GGA-PBEsol run on rhombohedral SrSc₂SnO₆ (space group R32) finished: electron effective mass = 0.40 m0
GGA-PBEsol run on Sr2TiMnO6 (space group P4/mmm) (remark: not the ground state; doubtful) finished: average DOS within approximately ±0.2 eV of the Fermi level = 0.097 states/eV per atom, spin polarisation in the vicinity of the Fermi level = 69.00 %
SevenNet-0 (machine-learned potential) run on cubic SrPbO₃ (space group Pm3̄m), at the lattice parameters of SrTiO₃ finished: longitudinal sound speed in the polycrystalline material = 6.414 km s⁻¹, isotropic aggregate V_S = 3.100 km s⁻¹, Debye characteristic temperature from elastic data = 449.8 K
GGA-PBE run on ScSbSeTe2 (space group Imm2) finished: cell volume per atom = 29.4 Å³ per atom
GGA-PBEsol run on orthorhombic Ta₂Nb₄AsP₅ (space group Imm2) finished: lattice constant a = 3.327 angstrom, cell parameter along the b axis = 3.342 angstrom, c = 34.06 angstrom, crystallographic density D_x = 8.448 g/cc, average nearest-neighbor distance = 2.521 angstrom, shortest Nb–neighbor distance in the first coordination shell = 2.507 angstrom
PET-OMAD-S+D3(BJ) (machine-learned potential) run on trigonal In₃GaSe₃S (space group P3m1) (remark: without LO-TO splitting) finished: highest Γ-point phonon frequency = 282 cm⁻¹
GGA-PBE run on monoclinic BaCaSi₄ (space group P2/m), -1% axial strain in the [010] direction finished: maximum first-shell bond length around silicon = 2.483 angstrom, mean strain normal to the load axis = 0.329 %
r²SCAN run on Sn3Ge4SeTe6 (space group Cm), -2% biaxial strain in the (001) plane finished: theoretical minimum direct band gap = 0.449 eV
GGA-PBE run on CrPS4, sheet finished: E_vac − E_VBM = 5.79 eV
GGA-PBE run on Cd4HgSe5 (space group I-4) (remark: without LO-TO splitting) finished: highest Γ-point phonon frequency = 185 cm⁻¹
MACE-MPA-0+D3(BJ) (machine-learned potential) run on rhombohedral LaBiAl₂O₆ (space group R32) (remark: without LO-TO splitting) finished: highest Γ-point phonon frequency = 734 cm⁻¹
r²SCAN run on tetragonal Sc₂O₂Se (space group I4/mmm) finished: directional harmonic mean hole mass ⟨1/m_h*⟩⁻¹ = 0.494 m0
r²SCAN run on tetragonal AgInSe₂ (space group P4/nmm), ε_biax = +3% in the (001) plane finished: average DOS within approximately ±0.2 eV of the Fermi level = 0.298 states/eV per atom
TPSS run on tetragonal Fe₄AsP (space group P4mm) finished: average DOS within approximately ±0.4 eV of the Fermi level = 0.935 states/eV per atom, highest spin magnetic moment among all atomic sites = 2.068 μ_B
PET-OMat-S (machine-learned potential) run on NiCdZn2 (space group P4/mmm) finished: ΔH_f = -0.08 eV atom⁻¹
EAM (force field) run on Fe3Pt2Pd3 (space group P-4m2) finished: Voigt–Reuss–Hill shear modulus = 59.02 GPa, polycrystalline Young's modulus (Hill) = 162.2 GPa, C11 = 262.6 GPa, C12 = 197.1 GPa, C13 = 193.1 GPa, C33 = 243.3 GPa